Calculated properties

Rb4AgPu3O12 [Im-3m] / r²SCAN / d_NN(Pu–O): 1.86 angstrom / d_NN(Ag–O): 2.46 angstrom / d_NN(Rb–O): 3.05 angstrom
Re2O7 [P212121] / r²SCAN+rVV10 / d_NN(Re–O): 1.69 angstrom
La2Pd3CuSb4 [P-4m2] / r²SCAN / d_NN(Pd–Sb): 2.62 angstrom / d_NN(Cu–Sb): 2.67 angstrom / d_NN(La–Pd): 3.43 angstrom
Ca3Cd2In [Cmmm] / r²SCAN / d_NN(Ca–Cd): 3.30 angstrom / d_NN(Ca–In): 3.31 angstrom
Rb2IrCl6 [Fm-3m] / r²SCAN+rVV10 / d_NN(Ir–Cl): 2.33 angstrom / d_NN(Rb–Cl): 3.45 angstrom
InAlS2 [C2/m] / r²SCAN+rVV10 / d_NN(Al–S): 2.24 angstrom / d_NN(In–S): 2.71 angstrom
Sc2RhPuO8 [Cmmm] / r²SCAN / d_NN(Rh–O): 1.95 angstrom / d_NN(Pu–O): 2.03 angstrom / d_NN(Sc–O): 2.06 angstrom
YRu2B2 [I4/mmm] / r²SCAN / d_NN(Ru–B): 2.10 angstrom / d_NN(Y–B): 2.97 angstrom
Na6OSI2 [Fm-3m] / r²SCAN / d_NN(Na–O): 2.29 angstrom / d_NN(Na–S): 2.67 angstrom / d_NN(Na–I): 3.51 angstrom
Y2PdPtAl4 [Amm2] / r²SCAN / d_NN(Pd–Al): 2.56 angstrom / d_NN(Pt–Al): 2.56 angstrom / d_NN(Y–Pd): 2.90 angstrom / d_NN(Y–Pt): 2.90 angstrom
Sr6Ga5 [Immm] / r²SCAN / d_NN(Sr–Ga): 3.33 angstrom
Pu2VCl8 [C2/m] / r²SCAN+U+rVV10 / d_NN(V–Cl): 2.49 angstrom / d_NN(Pu–Cl): 2.70 angstrom